Computed values

gas-phase dissociation SiCl3(StBu) → SiCl3 + StBu
functional: B2GP-PLYP-D3(BJ)//ωB97X-D3(BJ)
remark: not checked against measurements
0 K bond dissociation energy: 3.72 eV

SiH3SiH2 adsorbed on the Mo(110) surface precovered with 8.9 × 10^14 Cl atoms/cm², 1.12 nm² cell
functional: rev-vdW-DF2
remark: an adsorbed state may be short-lived
q_ads (Bader): -0.11 e
adsorbate-induced work function change: 0.35 eV
highest-frequency harmonic mode of the adsorbate: 2182 cm⁻¹

O dangling bond (backed by one Ge) near the interface of GeO2 on Ge(001), 5.0 Å into the amorphous GeO2 from interface 2, total charge 0, reaction: O-H → bare O + H on a nearby anion
functional: HSE06
remark: one path at one site in one model; not checked against measurements
E_a (forward): 1.97 eV
back-reaction barrier, E_b,rev: 0.21 eV
total-energy change from initial to final state: 1.76 eV

adsorption structure of MoF6 on bare, non-hydroxylated α-MoO3(010), coverage 0.77 per nm², intact
functional: r2SCAN+rVV10
surface preparation energy (distortion to the adsorption geometry): 0.01 eV
adsorbate deformation energy: 0.01 eV
interaction energy between the deformed adsorbate and the deformed surface: -0.42 eV
nonlocal dispersion contribution to the adsorption energy: -0.27 eV

gas-phase ligand exchange between SiCl4 and Al(CH3)3 to form SiCl3CH3 and Al(CH3)2Cl
functional: CCSD(T)//ωB97X-D3(BJ)
remark: not checked against measurements
Δ_rH(298 K): -105.3 kJ/mol

β-Si3N4(0001) (OH: 6.0 nm⁻², NH: 6.0 nm⁻²), etch step (*N)2(*NH)Si(OH) + HCl(g) → (*N)(*NH)SiCl(OH) + *NH (HCl breaking the Si-N back bond (to *N)), 1.50 nm² cell
functional: HSE06-D3(BJ)//r2SCAN+rVV10
remark: r2SCAN+rVV10 missed its lab check on barriers; the surface is metastable, as it has a lower form
activation energy E_a with respect to the adsorbed reactant state: 2.98 eV
TS energy relative to isolated reactants: 2.63 eV
back-reaction barrier from an intermediate: 2.48 eV

OH-terminated amorphous TiO2 (4.1 OH nm⁻²), reaction [C4H10O3P]H* + HfCl4 → [C4H10O3P]HfCl3* + HCl at a full inhibitor layer of butylphosphonic acid (bound by BuPO3H2 + OH* → PC4H10O3* + H2O; 3.4 per nm²), 1.46 nm² cell
functional: rev-vdW-DF2//r2SCAN+rVV10
remark: not checked against measurements; an unconfirmed saddle; one patch of a glass that a learned potential made
E_TS relative to the separated reactants: -0.47 eV
reaction barrier from the adsorbed state: 0.82 eV

amorphous Al2O3 film on amorphous InGaZn4O7, Al atom (bonded to 3 O at 1.72 to 1.77 Å and 1 F at 1.84 Å; bonded to the added F; 0.4 Å into the amorphous InGaZn4O7 from the interface) at an O vacancy with added 2 F (charge 0; 0.9 Å into the amorphous Al2O3 from the interface) in a stack
functional: HSE06 ΔSCF
remark: atoms' shifts narrowly missed their lab check; one small model of the interface; the frozen core made Al's shifts 12% off in test molecules; includes this model's interface dipole
Al 2p chemical shift from the average binding energy in the bulk-like region of the amorphous Al2O3 in the absence of the defect: 0.67 eV

aqueous cleavage of the Si-O bond of Si(OH)2-O in the ring Si(OH)2O(SiH2O)4 (a cluster model of SiO2) by acid hydrolysis with H3O⁺, 3 further explicit waters, etchant at 1 mol/L, associative path
functional: ωB97M-V/SMD//B3LYP-D4
remark: this method missed its lab check; the change with temperature is unreliable; probably too high, as the hydronium must stay beside the bond
Gibbs free energy of activation ΔG‡ at 80 °C for the greatest climb from the reactants or any previously reached minimum: 99.6 kJ/mol
log10 k (Eyring, per bond, k in s⁻¹, 80 °C, 1 M etchant): -1.9
Gibbs free energy of activation ΔG‡ at 160 °C for the greatest climb from the reactants or any previously reached minimum: 117.2 kJ/mol
log10 k (Eyring, per bond, k in s⁻¹, 160 °C, 1 M etchant): -1.2

Sc-doped wurtzite AlN with Sc on 8.33% of cation sites, (0001) film at +1% biaxial strain, one quasi-random Al44Sc4N48 cell, single domain
functional: r2SCAN+rVV10
remark: not checked against measurements
C11: 363 GPa
C12: 132 GPa
C13: 116 GPa
C33: 302 GPa
C44: 121 GPa

V_O near the a-Al2O3/a-In3GaZn2O8 interface, 0.6 Å into the amorphous In3GaZn2O8 from interface 2, at a site bonded to 1 Al + 1 Ga + 1 In
functional: r2SCAN
remark: one site in one model; shallow levels aren't counted; a lower structure may be missing
only stable charge state within the gap of amorphous In3GaZn2O8: 2 e

AlN (P63mc), recoiling Al atom, wurtzite structure, bonded to 4 N, 192-atom cell at 0 K, kicked about 3° off [11-20], 33° from pointing at a bonded neighbour, on a line that passes 0.2 Å from the Al atom 3.1 Å ahead, one trajectory after a recoil of 61.6 eV
functional: r2SCAN
remark: not checked against measurements
maximum potential energy along the trajectory relative to the perfect crystal: 45.10 eV

the gas-phase dissociative electron attachment e⁻ + InMe(OAc) → InMe + OAc⁻
functional: ωB97M-V//ωB97X-D3(BJ)
remark: not checked against measurements
reaction threshold energy from thermochemistry at 0 K: -0.27 eV

the gas-phase oxidative addition Rh(acac)(cod) + HI → RhH(acac)(cod)I, acac: acetylacetonate, cod: 1,5-cyclooctadiene
functional: PW6B95-D3(BJ)//ωB97X-D3(BJ)
remark: the same calculation in ωB97M-V missed its lab check on transition metals' reaction enthalpies
Δ_rH(298 K): -29.8 kJ/mol

HCl(ads) + O(ads) → OH(ads) + Cl(ads) on Al-terminated Al3Ti(110)
functional: harmonic transition-state theory on r2SCAN+rVV10//rev-vdW-DF2
remark: the same calculation in rev-vdW-DF2 missed its lab check on barriers; a lower minimum lies just before the saddle; no saddle was found on the path
base-10 logarithm of the per-site forward rate constant in s⁻¹ at 200 °C and unit coverages: 13.0
base-10 logarithm of the per-site forward rate constant in s⁻¹ at 300 °C and unit coverages: 13.1
base-10 logarithm of the per-site forward rate constant in s⁻¹ at 400 °C and unit coverages: 13.0

vapor-phase elimination of atomic Br from SiFBrI to give SiFI
functional: ωB97M-V//ωB97X-D3(BJ)
remark: not checked against measurements
0 K bond dissociation energy: 1.96 eV

the aqueous cleavage of the Si-Br bond of SiH3-Br by water (helped by HF), 3 further explicit waters, etchant at 1 mol/L, associative path
functional: ωB97M-V/SMD//B3LYP-D4
remark: this method missed its lab check; rough, as its top isn't a saddle
Δ‡G at 25 °C (greatest increase from the reactants or any preceding local minimum, counting those off the path): 40.9 kJ/mol
log10 k (Eyring, per bond, k in s⁻¹, 25 °C, 1 M etchant): 5.6
common logarithm of the per-bond second-order rate constant k_2 in L mol⁻¹ s⁻¹ (Eyring theory, 25 °C, infinite dilution): 7.5

non-crystalline Ga-Zn oxide of metal composition Ga:Zn = 1:5, Zn atom (neighbours O at 1.92, 1.98, 2.03 and 2.05 Å; nearest metal Zn at 2.85 Å; 4.3 Å from the defect) at an O vacancy (charge +1; the missing O was bonded to 2 Ga and 1 Zn; nearest metals Ga at 1.6 Å, Zn at 2.0 Å, Ga at 2.9 Å, Zn at 3.0 Å and Ga at 3.4 Å)
functional: LAK on r2SCAN geometries
remark: a learned potential made the glass; this form is never the stable one in HSE06
s-orbital spin population in the atom's PAW sphere: 0.002 electrons
p-projected spin density integrated over the atomic PAW sphere: 0.002 electrons
spin-up minus spin-down d occupation in the atom's PAW sphere: 0.001 electrons

2H-WS2 (P63/mmc), substitutional Ta on the W site, 2H polytype, at the measured lattice, charge -1, atom: W with 6 S at 2.40 to 2.41 Å, 3.2 Å from the defect
functional: r2SCAN ΔSCF
remark: such values missed their lab check, which had only other elements
change in tungsten 4f binding energy from its perfect-crystal value: -0.53 eV
initial-state component of the tungsten 4f XPS chemical shift, referenced to the defect-free host: -0.53 eV
final-state relaxation contribution to the W 4f BE shift from the perfect-lattice value: 0.00 eV

amorphous 1:3:6 indium-gallium-zinc oxide, Zn atom (neighbours O at 1.91, 1.96, 1.98 and 2.01 Å; nearest metal Zn at 2.86 Å; 3.26 Å from the defect) at interstitial H (charge 0; as H on metal; nearest metals Ga at 1.8 Å, Ga at 2.5 Å, Zn at 2.7 Å, Zn at 3.1 Å and Zn at 3.3 Å)
functional: HSE06 on r2SCAN geometries
remark: a learned potential made the glass; the isotropic part lacks core polarization; this form is never the stable one in HSE06
A_iso(⁶⁷Zn): -6.4 MHz
smallest-magnitude principal component of the zinc-67 hyperfine interaction: -5.7 MHz
principal value of A(⁶⁷Zn) with the second-largest magnitude: -6.4 MHz
largest-magnitude principal value of the ⁶⁷Zn hyperfine tensor: -7.1 MHz

a-SiO2, one Kr atom, at one cell's lowest site, centred 3.57 Å from the nearest atom of the undisturbed glass, closest contact Kr to O 3.58 Å
functional: r2SCAN+rVV10
remark: not checked against measurements; a learned potential made the glass
insertion energy (from the gas phase, negative when bound): -0.29 eV
ZPE correction to the solution energy: 0.00 eV

the gas-phase silylation SiH3N(CH3)2 + SiH4 → Si2H6 + HN(CH3)2
functional: transition-state theory with Eckart tunneling on PBE0-D3(BJ)//ωB97X-D3(BJ)
remark: not checked against measurements
log10 of the high-pressure-limit rate constant (cm³ molecule⁻¹ s⁻¹) at 100 °C: -34.4
log10 of the high-pressure-limit rate constant (cm³ molecule⁻¹ s⁻¹) at 200 °C: -29.8
log10 of the high-pressure-limit rate constant (cm³ molecule⁻¹ s⁻¹) at 300 °C: -26.7
log10 of the high-pressure-limit rate constant (cm³ molecule⁻¹ s⁻¹) at 400 °C: -24.6

gas-phase reaction RuF6 + NH3 → RuF5(NH2) + HF
functional: r2SCAN-D4//PBE0-D3(BJ)
remark: not checked against measurements; the functionals disagree widely
ΔH_rxn at 298 K: -87.1 kJ/mol

TiF3* dissociation to TiF2* + F* on the (110) face of the γ phase of TiAl, Al-terminated
functional: RPBE//rev-vdW-DF2
remark: this method puts whole depositions too far uphill; may include the slab's own magnetism
reaction energy relative to isolated adsorbed species, without coadsorbate interactions: 0.46 eV

amorphous In-Ga oxide (In:Ga = 3:1), In atom (neighbours O at 2.05, 2.10, 2.11, 2.11 and 2.18 Å; nearest metal In at 3.20 Å; 2.25 Å from the defect) at an O vacancy (charge +2; the missing O was bonded to 1 In and 2 Ga; nearest metals Ga at 2.0 Å, Ga at 2.1 Å, In at 2.2 Å, Ga at 3.2 Å and In at 3.2 Å)
functional: LAK ΔSCF on r2SCAN geometries
remark: not checked against measurements; a learned potential made the glass; without the cell's charged background, about 0.2 eV higher per unit of positive charge
In 3d binding energy relative to the average for indium in the defect-free film: -0.22 eV

inward diffusion of N at the Rh(111) surface, 1.8 N atoms/nm², from its most stable site on the surface to that up to 2.15 Å deep
functional: rev-vdW-DF2
overall barrier height excluding zero-point energy: 1.46 eV
zero-point vibrational energy (ZPVE) correction to the barrier height: 0 eV
attempt frequency ν_0 (T = 300 °C): 6e+12 s⁻¹

amorphous Ta30Al45N25, melt-quenched, atoms at rest
functional: LDA + Kubo-Greenwood on PBEsol geometries
remark: the same calculation in r2SCAN missed its lab check on glasses; a learned potential made the glass
residual electrical resistivity: 240 μΩ·cm

zinc-blende SiGe, interstitial Mn, an ordered alloy, in its lowest form at each charge
functional: HSE06
remark: the spin is unsure; not checked against measurements
E(+/0) - E_VBM: 0.99 eV
pressure dependence of the (+1/0) level above E_V, d(E_T − E_V)/dP: -23 meV/GPa
pressure derivative of the (+1/0) level depth below the conduction-band minimum: 5 meV/GPa

gas-phase dissociation Ta(NtBu)Cl3⁺ → TaCl3 + NtBu⁺ (rearranged)
functional: ωB97M-V//ωB97X-D3(BJ)
remark: not checked against measurements; a ground state's spin is unsure; spin-contaminated
reaction energy for dissociation at 0 K: 2.95 eV

reaction CH3CH* → CH2CH* + H* on Si-terminated ZrSi2(021) (axes c < a < b)
functional: harmonic transition-state theory on r2SCAN+rVV10//rev-vdW-DF2
remark: the same calculation in rev-vdW-DF2 missed its lab check on barriers
log10(k_f/s⁻¹) at 200 °C: 8.2
log10(k_f/s⁻¹) at 300 °C: 9.0
log10(k_f/s⁻¹) at 400 °C: 9.5
log10 k_b (s⁻¹ per site, unit coverages) at 300 °C: 4.7

gaseous C4H5F2 (SMILES FC1(F)[CH]CC1)
functional: ωB97M-V//ωB97X-D3(BJ)
remark: not checked against measurements
IP_ad (cation rearranges during geometry optimization): 7.05 eV

transition state for WF6 + Si(OCH3)(OSiH3)3 → W(CH3O)F5 + SiF(OSiH3)3 in the gas phase, singlet path; second reactant: a molecular model of a methoxy group; surface modeled: silica
functional: ωB97X-D3(BJ)
imag. freq. (abs. value): 68 cm⁻¹
net Hirshfeld charge on the first reactant moiety: -0.01 e